[GGA-PBEsol] W diffusion along the Σ3 (110) twist grain boundary in bcc Mo (remark: the same calculation in r2SCAN missed its lab check): ΔE for moving the solute from its most stable bulk Mo site to the segregation site (negative = downhill) = 0.01 eV
[LAK on r2SCAN geometries] a-In–Ga–Zn–O with cation ratio In:Ga:Zn = 1:3:6, In atom (neighbours O at 2.09, 2.09, 2.16, 2.24, 2.24 and 2.29 Å; nearest metal Ga at 3.02 Å; 4.97 Å from the defect) at an O vacancy with one H 2.3 Å away (charge 0; as H on metal; the missing O was bonded to 1 Ga and 2 Zn; the metals nearest to the vacant site are Ga at 1.7 Å, Zn at 1.8 Å, Zn at 2.2 Å, Zn at 2.6 Å and Ga at 3.2 Å) (remark: not checked against measurements; a learned potential made the glass; the isotropic part lacks core polarization; this form is never the stable one in HSE06): isotropic hyperfine parameter a for In-115 = 85.0 MHz, ¹¹⁵In HFCC (smallest-magnitude principal component) = 82.0 MHz, intermediate-magnitude principal value of the ¹¹⁵In hyperfine tensor = 82.0 MHz, principal ¹¹⁵In hyperfine coupling constant of greatest magnitude = 90.0 MHz
[r²SCAN] Al8SbAs7 (F-43m), I on As's site, an ordered alloy, on the 4b site with 4 Al neighbours at a mean 2.48 Å: Bader charge on I for defect charge state q = +2 = -0.84 e, Bader charge on I for defect charge state q = +1 = -0.83 e, Bader charge on I for defect charge state q = 0 = -0.82 e
[HSE06 on r2SCAN geometries] a-In-Zn-O (cation ratio In:Zn = 5:1), In atom (bonded to 5 O; 2.64 Å from the defect) at interstitial H (charge +1; as a hydroxyl; nearest metals In at 2.6 Å, In at 2.6 Å, In at 2.6 Å, In at 2.8 Å and Zn at 2.8 Å) (remark: such values missed their lab check, which had only other elements; a learned potential made the glass; includes a lasting rearrangement of the glass): ¹¹⁵In NQCC (C_Q) = -188 MHz
[r²SCAN] 2H-WSe2 (P6_3/mmc), pair made of a hydrogen interstitial and substitutional oxygen on the selenium site, 2H polytype, at the measured lattice, charge +1, C3v symmetry, atom: the defect's O, with 1 H and 3 W as neighbours: on-site IFC along the stiffest principal axis (rest of the lattice fixed) = 57.9 eV/Å², on-site force constant along the intermediate principal axis (all other atoms fixed) = 12.4 eV/Å², smallest eigenvalue of the on-site force-constant matrix with all other atoms held fixed = 12.2 eV/Å²
[r2SCAN + T-matrix] C (Fd-3m), zinc interstitial, neutral (remark: not checked against measurements): minimum resonant phonon-scattering frequency, sharp or broad, from the phase shifts δ(ω) = 7.1 THz
[LAK on r2SCAN geometries] a-In-Zn-O (cation ratio In:Zn = 2:1), O atom (bonded to 3 In and 1 Zn; 3.99 Å from the defect) at an O vacancy holding one H (charge +1; as H on metal; the missing O was bonded to 3 In and 1 Zn; nearest metals In at 1.9 Å, In at 2.3 Å, In at 2.3 Å, Zn at 2.7 Å and In at 3.3 Å) (remark: such values missed their lab check; a learned potential made the glass): NQCC C_Q for ¹⁷O = 2.62 MHz
[LAK on r2SCAN geometries] a-In–Ga–Zn–O with cation ratio In:Ga:Zn = 5:1:3, In atom (bonded to 6 O; 2.75 Å from the defect) at interstitial H (charge +1; as a hydroxyl; nearest metals In at 2.6 Å, In at 2.6 Å, In at 2.7 Å, In at 2.7 Å and In at 2.8 Å) (remark: such values missed their lab check, which had only other elements; a learned potential made the glass): ¹¹⁵In NQCC (C_Q) = -117 MHz
[r²SCAN] a-Ga-Zn-O (cation ratio Ga:Zn = 5:1), O atom (bonded to 2 Ga and 1 Zn; 3.96 Å from the defect) at an O vacancy (charge 0; the missing O was bonded to 2 Ga and 1 Zn; nearest metals Ga at 1.6 Å, Ga at 1.6 Å, Zn at 2.3 Å, Ga at 2.9 Å and Ga at 3.2 Å) (remark: not checked against measurements; a learned potential made the glass; with the core hole its sign may differ): O 1s XPS binding energy shift (initial-state approximation) referenced to the mean of all O sites in the defect-free film = 0.03 eV, initial-state chemical shift of the O 1s XPS binding energy from the same atom's defect-free value = 0.04 eV
[PBE0-D3(BJ)/SMD//B3LYP-D4] the aqueous cleavage of the Si-O bond of SiF3-OSiH3 (a cluster model of SiO2) by water, 6 further explicit waters, in pure water, an alternative to the lowest path found, associative path (remark: this method missed its lab check; rough, as a constrained structure stands in for a saddle): Gibbs free energy barrier at 25 °C (largest rise from the reactants or any preceding minimum) = 33.0 kJ mol⁻¹
[rev-vdW-DF2] the transition state for diffusion of Cl into the Si/Ti-terminated Ti5Si3(0001) surface, 2.1 Cl atoms/nm², between its most stable site up to 2.15 Å deep and that 2.15 to 4.3 Å deep: frozen-host vibration frequency of the chlorine atom for the softer of its two modes transverse to the path = 403 1/cm, Cl local vibrational mode (LVM) frequency, higher of two normal to the migration path, host frozen = 406 1/cm
[rev-vdW-DF2] Ir(CH2CHCH2)(CO)3* dissociation to Ir(CH2CHCH)(CO)3* + H* on NH/Ir(211) with 7.7 NH species/nm², 1.82 nm² cell (remark: this method missed its lab check on clean surfaces' barriers; an adsorbed state may be short-lived; it may split as it lands; the barrier may be far too high, as the path may not begin at the reactant's lowest pose; the barrier may be far too high, as the top wasn't joined to the reactant; no saddle, as the path falls straight to the products; further bonds break past the saddle): E_max(proposed path) − E(adsorbed reactant) = 1.10 eV
[ωB97M-V/C-PCM//B3LYP-D4] the aqueous cleavage of the Mo-O bond of MoO2(OH)-OMoO2OH (a cluster model of MoO3) by HF2⁻, 2 further explicit waters, etchant at 1 mol/L, a path on which the metal first binds the new group (remark: this method missed its lab check; the change with temperature is unreliable; the metal has fewer neighbors than in many solids, so may react far more easily than its film; the metal may hold too few waters; ωB97M-V's barriers on metals are below measured ones; forms with a further bridge, which can be much lower, were left out): common logarithm of the transition-state theory (TST) rate per bond per second in 1 molar etchant at 80 °C = 5.7
[r²SCAN] cubic Sc2O3, substitutional magnesium on the scandium site, on the Sc site with 6 O neighbours at a mean 2.12 Å, net spin 1 μB at charge 0 and 0 μB at charge -1, in a metastable form at charge -1 (remark: the same atoms are lower as another defect; from an extrapolated curve; such barriers missed their lab check, and real ones can be far lower): height of the crossing point above the initial-state minimum in the configuration coordinate diagram, hole capture at q = -1 = 0.09 eV, Eb (Marcus), hole capture, q = -1 = 0.11 eV
[binary-encounter-Bethe (BEB) theory on Hartree-Fock orbitals with an ωB97M-V threshold] gaseous ZnMe(tBu), name: (tert-butyl)(methyl)zinc (remark: this method missed its lab check): maximum total electron ionization cross section σ_max = 16.8 Å²
[HSE06 on r2SCAN geometries] a-In-Zn-O (cation ratio In:Zn = 1:3), Zn atom (bonded to 4 O at 1.98 to 2.05 Å) (the higher in coupling of 2 such), defect-free, quenched sample 7 (remark: such values missed their lab check; a learned potential made the glass): ⁶⁷Zn quadrupolar coupling constant C_Q = 29.4 MHz
[PBE0-D3(BJ) on r2SCAN+rVV10 geometries] a-SiC:H with 42 at.% H (modeled as Si40C44H60), reaction Si-H + H2S → Si-SH + H2 of one molecule with one Si-H bond, at one 1.5 Å bond picked for a low transition state, with the attacked Si bonded to 1 H and 3 C, and the leaving H to 1 Si (remark: not checked against measurements; the glass is a bond-switching model): pre-reactive complex energy relative to the separated reactants (free molecule and empty glass) = -0.15 eV
[r2SCAN+rVV10] otherwise unpassivated GaSb(110) surface, reaction AsH2* + H* → AsH* + H2(g) (elimination from an adsorbed fragment; the group's H leaves with the other site's H) at two bonded surface atoms (Ga-AsH2 and Sb-H), 1.58 nm² cell: transition-state Bader charge of the reacting Sb atom = -0.24 e, transition-state Bader charge of the reacting As atom = 0.12 e
[HSE06 on r2SCAN+rVV10 geometries] zb-AlN with 2.08% As on the anion sublattice, stress-free, Al48N47As cell (remark: not checked against measurements): valence band offset relative to the wurtzite phase (anion-aligned) = -0.18 eV, CBM offset from the wurtzite phase with alignment at the anions = -1.36 eV
[r²SCAN] LiF (Fm-3m), in tension along [110], other stresses relaxed: volume change at 1% tensile strain = 0.6 %, volume change at 2.5% tensile strain = 1.5 %, volume change at 5% tensile strain = 3.0 %, volume change at 7.5% tensile strain = 4.6 %, volume change at 10% tensile strain = 6.3 %, volume change at 12.5% tensile strain = 8.2 %
[r²SCAN] a-In–Ga–Zn–O with cation ratio In:Ga:Zn = 2:1:1, In atom (bonded to 5 O; 1.89 Å from the defect) at an O vacancy (charge +2; the missing O was bonded to 1 In, 2 Ga and 1 Zn; nearest metals In at 1.9 Å, Ga at 2.2 Å, Zn at 2.2 Å, Ga at 2.3 Å and Zn at 2.9 Å) (remark: not checked against measurements; a learned potential made the glass; without the cell's charged background, about 0.2 eV higher per unit of positive charge; with the core hole its sign may differ): In 1s XPS binding energy shift (initial-state approximation) referenced to the mean of all In sites in the defect-free film = 0.92 eV, initial-state chemical shift of the In 1s XPS binding energy from the same atom's defect-free value = 0.52 eV
[LAK with a full core hole on r2SCAN geometries] amorphous In-Ga oxide (In:Ga = 1:5), O atom (neighbours Ga at 1.78 Å (which has 4 O), Ga at 1.86 Å (5 O); 2.41 Å from the defect) at an O vacancy (charge +2; the missing O was bonded to 3 Ga; nearest metals Ga at 1.9 Å, Ga at 2.2 Å, Ga at 2.8 Å, Ga at 3.0 Å and Ga at 3.3 Å) (remark: such values missed their lab check; a learned potential made the glass; includes a lasting rearrangement of the glass): shift in the O K-edge absorption threshold with respect to the same atom without the defect = -1.20 eV, O K-edge XANES centroid shift (same atom, with defect minus without) = -0.44 eV
[PBE0-D3(BJ)/SMD//B3LYP-D4] the aqueous oxidation of the Si-Ge bond of SiH2(GeH3)-GeH3 (a cluster model of SiGe) by H2O2, 1 further explicit water, etchant at 1 mol/L, one-step oxidation (remark: this method missed its lab check; the change with temperature is unreliable; ωB97M-V's barriers for Ge and SiGe are far above those from measured etch rates): common logarithm of the transition-state theory (TST) rate per bond per second in 1 molar etchant at 80 °C = -9.5
[PBEsol on HSE06 geometries] wurtzite GaN, pair made of substitutional cadmium on the gallium site and substitutional cadmium on the gallium site, charge -1, spin 1/2, about Cs symmetry, nucleus: Ga with 4 N at 1.92 to 1.96 Å, 4.59 Å from the atom with the most spin, mean of 2 alike: ⁶⁹Ga quadrupolar coupling constant CQ = -8.48 MHz, N↑ − N↓ in the atom's Voronoi cell = 0.001 electrons
[PBEsol on HSE06 geometries] cubic GaAs, substitutional cobalt on the gallium site, charge -1, spin 3/2, about Td symmetry, nucleus: Ga with 4 As at 2.45 to 2.46 Å, 8.01 Å from the atom with the most spin, mean of 12 alike (remark: the isotropic part lacks core polarization): gallium-69 contact hyperfine constant = 4.93 MHz, ⁶⁹Ga anisotropic hyperfine parameter b (A∥ = a + 2b) = 0.31 MHz
[rev-vdW-DF2] clean Si(001)-2×1, with its top two layers of Ge, band of the As-H stretch of AsH2 bonded to Ge (2 modes per cell) at the reacting site after the step AsH3(g) → AsH2* + H* (at the two atoms of one dimer (bare Ge and bare Ge)), 2.4 nm² cell (remark: the product may have lower forms): intensity-weighted centroid of the harmonic frequencies = 2046 1/cm
[PBEsol on HSE06 geometries] Al2O3 on In-terminated InP(001), P on In's site (charge +2; 0.4 Å into the InP from the interface; nearest its centre are P at 0.0 Å, O at 1.5 Å and O at 1.5 Å) in a stack (remark: atoms' shifts narrowly missed their lab check; one small model of the interface; includes a wider rearrangement of the stack; atoms move off their sites): initial-state Al 2p BE with the defect minus that without it, for one atom 3.1 Å from the defect center = 0.91 eV, initial-state O 1s BE with the defect minus that without it, for one atom 3.1 Å from the defect center = 0.72 eV, initial-state O 1s BE with the defect minus that without it, for one atom 3.4 Å from the defect center = 0.89 eV, initial-state In 3d BE with the defect minus that without it, for one atom 3.5 Å from the defect center = 0.54 eV, initial-state In 3d BE with the defect minus that without it, for one atom 3.6 Å from the defect center = 0.42 eV, initial-state P 2p BE with the defect minus that without it, for one atom 3.8 Å from the defect center = 0.23 eV
[rev-vdW-DF2] SiCl4 adsorbed on Si-terminated TaSi2(10-12) precovered with 6.5 Br per nm², 1.53 nm² cell (remark: this method missed its lab check on clean surfaces): adsorption energy ΔE_ads (exothermic negative) = -0.35 eV, coverage-induced change in adsorption energy from the clean surface (positive if weaker) = 0.06 eV
[HISS] oxygen vacancy close to the interface between amorphous Al2O3 and (-201) β-Ga2O3, 3.1 Å into the amorphous Al2O3 from interface 1, total charge +2, reaction: H in the O vacancy + H on a nearby anion → the vacancy + H2 (remark: one path at one site in one model; not checked against measurements): Ea (forward) = 0.18 eV, activation energy of the reverse reaction = 0.24 eV, reaction energy = -0.06 eV
[r2SCAN+rVV10] GeS2 with an amorphous structure, reaction S-S + H2O → S-OH + H-S of one molecule with one S-S bond, at one 2.06 Å bond picked for a low transition state, with the attacked S bonded to 1 S and 1 Ge, and the leaving S to 1 S and 1 Ge at an angle of 100° to the bond, at the transition state (remark: a learned potential made the glass; other bonds change too; the highest of 2 saddles): S(attacked)–S(leaving) distance = 3.66 Å, interatomic distance from the attacked S center to the O of the reacting molecule = 2.01 Å, O(molecule)–H(transferred) distance = 1.06 Å, S(leaving)–H(transferred) distance = 1.86 Å
[GGA-PBEsol] a-InGaZnO4 with 6.9 surface OH sites per nm², band of the bend of OH bonded to Ga (the lower in wavenumber of 2 such; one mode per cell) at the reacting site before the step O-ZrCl3* + H2O → O-ZrCl2(OH)* + HCl (earlier: ZrCl4 binds at O-H and loses Cl as HCl), 1.2 nm² cell (remark: such values missed their lab check in r2SCAN+rVV10; one small patch, and a learned potential made the glass; other bonds also changed, which the equation doesn't show): harm. freq. = 836 1/cm
[harmonic transition-state theory on r2SCAN+rVV10//rev-vdW-DF2] the reaction Zr(CH3O)(MeCp)* → Zr(MeCp)* + CH3O* on Al-terminated D023-ZrAl3(110) (remark: the same calculation in rev-vdW-DF2 missed its lab check on barriers): base-10 logarithm of the forward reaction rate constant in s⁻¹ at 200 °C = 3.1, base-10 logarithm of the forward reaction rate constant in s⁻¹ at 300 °C = 4.8, base-10 logarithm of the forward reaction rate constant in s⁻¹ at 400 °C = 6.0, log10 of the backward rate constant in site⁻¹ s⁻¹ at 300 °C and unit coverages = 3.6